r²SCAN+rVV10 gives MgMnNi4Au2N2 (space group I4/mmm) (remark: not the ground state) a magnetic moment of 0.37 μ_B/atom.
PBEsol+SOC predicts that La2Co2PbSi (space group P4mm) (on the lattice of La2Co2GeSi) has a magnetic moment of 0.12 μ_B/atom.
r²SCAN predicts that orthorhombic TaMnIrNi (space group No. 47) has a magnetic moment of 0.70 μ_B/atom.
r²SCAN+rVV10 predicts that orthorhombic Mg₂ZnCu₂O₅ (space group No. 44) (at the lattice parameters of Mg₂ZnCd₂O₅) has a magnetic moment of 0.20 μ_B/atom.